InNbRh2 (Fm-3m); r²SCAN; plasma frequency: 3.51 eV; rms Fermi velocity: 2.90 ×10⁵ m/s; resistivity times mean free path: 12.2 ×10⁻¹⁶ Ω m²; spin polarisation of current: 24 %
KYC2N4 (Pbcn); r²SCAN; volume: 16.2 Å³/atom
Re3Ba5O15Br (P63cm); r²SCAN; energy above hull: 0.0 meV/atom; cohesive energy: 5.77 eV/atom; density: 6.32 g/cm³; formation energy with spin-orbit coupling: -2.561 eV/atom
In3La2Si2 (C2/m); r²SCAN; field gradient Vzz (La): 3.80 ×10²¹ V/m²; field gradient's asymmetry (La): 0.16; quadrupole coupling size (La): 18.9 MHz; highest NQR line (La): 4.04 MHz; field gradient Vzz (Si): -1.81 ×10²¹ V/m²; field gradient's asymmetry (Si): 0.93
CoTm2Ge2 (C2/m); r²SCAN; mean Bader basin volume (Tm): 15.9 Å³; mean Bader basin volume (Co): 16.6 Å³; mean Bader basin volume (Ge): 22.8 Å³
SiAs4Te7 (P-3m1); r²SCAN+rVV10; shear modulus: 26.7 GPa; Young's modulus: 64.8 GPa; Poisson ratio: 0.22; density: 6.17 g/cm³; hydrostatic bulk modulus: 34.0 GPa; universal anisotropy index: 1.8
RhLa2NaO6 (P21/c); r²SCAN; nearest neighbours (Rh–O): 1.92 Å; nearest neighbours (Na–O): 2.23 Å; nearest neighbours (La–O): 2.38 Å
GaPtGe (F-43m); r²SCAN; electrons per atom (filled shells, Ge 4s): 1.4; band centre from the Fermi level (filled shells, Ge 4s): -8.65 eV; electrons per atom (filled shells, Ge 4p): 2.6; band centre from the Fermi level (filled shells, Ge 4p): -4.05 eV
Zn2Ca3Si2 (C2/m); r²SCAN; unscreened plasma energy of free electrons: 3.27 eV; least unscreened plasma energy over polarisations: 1.98 eV; lowest plasmon: 12.73 eV; sunlight absorbed by an opaque piece: 52 %; daylight through a 10 nm film: 27 %; width of hyperbolic range: 0.00 eV
Co3S4 (Fd-3m); HSE06; calculated band gap: 1.58 eV
Sn2MnI6 (P-31m); r²SCAN+U+rVV10; band centre from the valence band top (filled shells, I 5p): -2.31 eV
CoNb3(PO4)6 (P1); r²SCAN+U; volume: 14.0 Å³/atom
Ta6MoPd (I4/mmm); r²SCAN; interband ε2 (3 eV): 16; interband ε2 (5 eV): 12
CoTe2I (P-1); HSE06; calculated band gap: 0.00 eV
FeWTa2 (P4/mmm); r²SCAN; interband ε2 (3 eV): 19; interband ε2 (5 eV): 15
MoCuO4 (P-1); r²SCAN; electron density of states mass: 13 m_e; effective density of conduction states at 300 K: 1.2e+21 per cm³; distance to the next conduction band of its spin: 0.00 eV; hole mass: 4.6 m_e; hole density of states mass: 7.0 m_e; effective density of valence states at 300 K: 4.7e+20 per cm³